Simulation summary

- Aurivillius-phase SrBi₂Ta₂O₉ (space group No. 36), Be_Bi: HSE06 distance between Be and its nearest neighbor O in the +3 charge state 1.53 Å, Δr(Be) from the lattice site, q = +3 1.23 Å, distance between Be and its nearest neighbor O in the -1 charge state 1.54 Å, Δr(Be) from the lattice site, q = -1 1.22 Å
- TiN(111) covered by 2/3 ML O + 1/3 ML OH, both on the N sites that continue the bulk lattice, N atom (in C12H35HfN4; bonded to H, 2 C and Hf; donating an H bond to O; one of 3 alike) of reacted Hf(NEtMe)4 (turned into C12H35HfN4 (with H3 from the slab, on O)), coverage 0.62 per nm²: r²SCAN ΔSCF on r²SCAN+rVV10 geometries (remark: not checked against measurements; an idealized termination; other products may be lower; the hole is probably overscreened in this small cell) core-level N 1s binding-energy shift (relative to N bonded to 2 C and Hf in gaseous Hf(NEtMe)4, after adding the adsorbate-free surface's work function) 1.61 eV, final-state (screening) part of the N 1s shift (relative to N bonded to 2 C and Hf in gaseous Hf(NEtMe)4, after adding the adsorbate-free surface's work function) -1.22 eV
- bare β-Si3N4(0001), Co atom (bonded to 7 C, and to Si of the surface) of intact adsorbed CoCp(CO)2, coverage 0.67 per nm²: r²SCAN ΔSCF on r²SCAN+rVV10 geometries (remark: not checked against measurements; the surface is metastable, as it has a lower form; less sure for a transition metal in a compound) core-level Co 2p3/2 binding-energy shift relative to Co bonded to 7 C in gaseous CoCp(CO)2 -0.52 eV, initial-state part of the Co 2p3/2 shift (relative to Co bonded to 7 C in gaseous CoCp(CO)2) 0.90 eV, final-state (screening) part of the Co 2p3/2 shift (relative to Co bonded to 7 C in gaseous CoCp(CO)2) -1.42 eV
- GaN, Mn_Ga-As_N, charge -1, spin 5/2, about C3v symmetry, nucleus: Ga with 4 N at 1.90 to 1.96 Å, 3.23 Å from the atom with the most spin, mean of 6 alike: PBEsol on HSE06 geometries (remark: the isotropic part lacks core polarization) isotropic hf interaction constant a of ⁶⁹Ga 17.8 MHz, anisotropic part (A∥ − a_iso)/2 of the ⁶⁹Ga hyperfine interaction 0.69 MHz
- Si, Se_Si-B_Si, charge 0, spin 1/2, about Cs symmetry, nucleus: Si with 4 Si at 2.36 to 2.37 Å, 5.87 Å from the atom with the most spin, mean of 2 alike: PBEsol on HSE06 geometries (remark: probably depends on the cell's size) net spin within the atom's Voronoi cell 0.006 electrons
- HNMe2 adsorbed on Ge(110), with one H on each top Ge atom, coverage 0.74 per nm², intact: HSE06-D3//r²SCAN+rVV10 (remark: not checked against measurements) binding energy to the surface (negative if bound) -0.34 eV
- amorphous InGaZnO₄ with 6.9 OH/nm², band of the torsion of OH bonded to Ga (one mode per cell) at the reacting site before the step O-ZrCl3* + H2O → O-ZrCl2(OH)* + HCl (earlier: ZrCl4 binds at O-H and loses Cl as HCl), 1.2 nm² cell: PBEsol (remark: not checked against measurements; one small patch, and a learned potential made the glass; other bonds also changed, which the equation doesn't show) out-of-plane IR intensity per cell 12 km/mol
- iodine-doped 2H-MoSe₂ (P63/mmc) at a doping level of 3.2×10²⁰ atoms/cm³ (1% Se-site substitution), bulk layered crystal, periodic array of neutral dopants, at the undoped r2SCAN+rVV10 lattice, no spin-orbit coupling: LAK on r²SCAN+rVV10 geometries (remark: not checked against measurements; its carriers are neither clearly free nor bound) supercell magnetic moment per dopant atom 0.79 μB, local magnetic moment of I 0.02 μB, magnetic moment μ_NN on the neighbors of I 0.70 μB
- breakup of surface-bound (CH₃)₂NNH₂ into adsorbed N(CH₃)₂ and NH₂ fragments on the (111) face of iridium already carrying 7.8 CO per square nanometer, 1.03 nm² cell: rev-vdW-DF2 (remark: this method missed its lab check on clean surfaces' barriers; the layer rearranges into a higher form than its reference, and a lower one may exist; any barrier to entering the layer is left out) transition-state energy referenced to the vapour-phase reactant -0.43 eV
- polar orthorhombic Hf₀.₅Zr₀.₅O₂ whose cation sites are 3.12% Al and 3.12% Gd, with 1.56% of the O sites vacant to compensate, stress-free, one quasi-random Hf15Zr15AlGdO63 cell, uniform polarization reversal through the tetragonal structure: PBEsol (remark: the same calculation in r2SCAN+rVV10 missed its lab check; real films switch at far lower fields) forward intrinsic coercive field (maximum-slope estimate from the switching path) 9.7 MV/cm, backward intrinsic coercive field (maximum-slope estimate from the switching path) 9.2 MV/cm
- third intermediate in the aqueous cleavage of the Si-O bond of Si(C6H5)(OH)2-OSiH3 (a cluster model of a low-k film or a silane's monolayer) by HF with H3O⁺, 3 further explicit waters, etchant at 1 mol/L, its parts already together, associative path; at this point: adduct: ωB97M-V/SMD//B3LYP-D4 Wiberg bond index (WBI) for the Si-O bond to the departing group 0.32, intrinsic atomic orbital (IAO) charge on the Si center 1.83 e, IAO charge q(O) of the leaving atom -0.84 e, Wiberg bond order of the new Si–F bond 0.53
- In substituted at the Hf position in non-crystalline Hf₄₁Si₁₁N₄₈, mean over sites: PBEsol on r²SCAN geometries (remark: not checked against measurements; a learned potential made the glass) substitutional formation energy referenced to bulk In and bulk Hf 3.76 eV
- P-4m2 GaAlAs₂ doped with 1.4×10²¹ cm⁻³ Mg (12.5% of the Al sites), ordered alloy, periodic array of neutral dopants, at the undoped r2SCAN lattice, no spin-orbit coupling: LAK on r²SCAN geometries (remark: the same calculation in HSE06 missed its lab check) calculated carrier-induced bandgap shift at matched hole density (undoped host, uniform neutralising background) 0.018 eV, increase in the optical gap ΔE_g,opt (undoped host, equal hole density in jellium) 0.340 eV, optical mass m_opt with the acceptors replaced by host atoms and jellium at the same hole count 0.529 mₑ, unscreened plasma energy E_p of the host crystal with the same hole density compensated by jellium instead of dopant ions 1.89 eV
- amorphous Ga2O3, Ga atom (bonded to 5 O; 2.43 Å from the defect) at an O vacancy holding one H (charge +1; as H on metal; the missing O was bonded to 3 Ga; nearest metals Ga at 1.8 Å, Ga at 2.1 Å, Ga at 2.4 Å, Ga at 3.2 Å and Ga at 3.5 Å): r2SCAN (remark: such values missed their lab check; a learned potential made the glass) ⁷¹Ga quadrupole coupling constant (C_Q) 18.3 MHz, asymmetry parameter η of the electric field gradient tensor 0.57
- N₂H₄* on tmm-precovered Ru(0001) (2.9 tmm/nm²), 1.02 nm² cell, tmm: trimethylenemethane: rev-vdW-DF2 (remark: this method missed its lab check on clean surfaces) ΔE_ads (negative for stable adsorption) -0.66 eV, coverage-induced change in adsorption energy from the clean surface (positive if weaker) 1.08 eV
- V_N near the interfaces of SiO₂ on polar-terminated Al₀.₂₅Ga₀.₇₅N, 5.9 Å into the Al0.25Ga0.75N from interface 2, the N face, (000-1), of Al0.25Ga0.75N against SiO2, total charge +1, reaction: the N vacancy + H2 → 2 H on its cations: r2SCAN (remark: one path at one site in one model; the H2 is bound to the site; the start was held apart, and is no minimum; a doubtful saddle; no saddle lies above both ends; only H's modes are counted; not checked against measurements) vibrational zero-point term in the forward activation barrier for ¹H 0.000 eV, zero-point energy correction to the forward activation energy, with deuterium 0.000 eV, ΔE_ZPE,rev (H) 0.031 eV, ZPE correction to the reverse activation energy (D) 0.022 eV, reaction-energy shift from zero-point motion for ¹H -0.031 eV, difference in zero-point energy between products and reactants, with deuterium -0.022 eV
- bulk BaF2 (space group Fm-3m), etch reaction BaF2(s) + HCl(g) → BaFCl(g) + HF(g): r²SCAN+rVV10 energy of the overall reaction per atom removed 3.76 eV
- polar Pca2₁ Hf₀.₇₅Zr₀.₂₅O₂ containing Sr on 6.25% of cation sites together with compensating O-site vacancies on 3.12% of O sites, stress-free, one quasi-random Hf23Zr7Sr2O62 cell, lowest unconstrained path found for polarization reversal in 32 formula units: HSE06 on r²SCAN+rVV10 geometries (remark: not checked against measurements) polarization switching barrier 32.8 meV per formula unit
- Pt on Nb's site in amorphous Ni60Nb40, mean over sites: PBEsol on r²SCAN geometries (remark: not checked against measurements; a learned potential made the glass; only 2 sites gave a value) substitutional formation energy referenced to bulk Pt and bulk Nb -0.75 eV
- diffusion of the Al self-interstitial along the coincidence interface of NiAl(110) with O-terminated α-quartz SiO2(0001), matched at 15:8 surface cells, rotated by 30°, SiO2 strained by 2.9% and 0.8%: r2SCAN (remark: this method missed its lab check; an idealized interface; the defect's lowest form includes an antisite, and might come apart) energy change on moving the defect from bulk NiAl to the boundary (negative if energetically favourable) -6.37 eV
- a bilayer of GaSe-type GaInSe2 (Se-Ga-In-Se from the bottom) sliding from AbbA BaaB to AbbA CbbC stacking, sites lettered from the bottom, anions in capitals: r²SCAN+rVV10 lattice parameter fixed to that of the isolated monolayer 3.873 Å
- Si₂N₂O (space group No. 36), C_N-B_Si, charge -1, spin 1/2, about C1 symmetry, nucleus: B with 1 O at 1.49 Å, 2 N at 1.60 Å and 1 C at 1.63 Å, part of the defect, 1.63 Å from the atom with the most spin: HSE06 nuclear quadrupole coupling constant of ¹¹B -1.00 MHz, η_Q 0.31, net spin within the atom's Voronoi cell -0.002 electrons, s contribution to the site's PAW-sphere spin magnetisation -0.005 electrons, p contribution to the site's PAW-sphere spin magnetisation -0.013 electrons
- amorphous gallium zinc oxide with an atomic Ga:Zn ratio of 1:1, O atom (neighbours Zn at 1.93 Å (which has 4 O), Ga at 1.95 Å (4 O), Zn at 2.07 Å (4 O), Zn at 2.16 Å (4 O)), defect-free, quenched sample 8: LAK ΔSCF on r²SCAN geometries (remark: not checked against measurements; a learned potential made the glass) XPS chemical shift ΔE_b of the O 1s level relative to its mean in the defect-free film 0.15 eV
- orthorhombic antipolar ZrO₂ (space group No. 61, Pbca) containing lanthanum on 6.25% and molybdenum on 3.12% of its cation sites, stress-free, one quasi-random Zr29La2MoO64 cell: r2SCAN (remark: not checked against measurements) total energy difference with respect to the polar Pca2_1 polymorph -7.0 meV per formula unit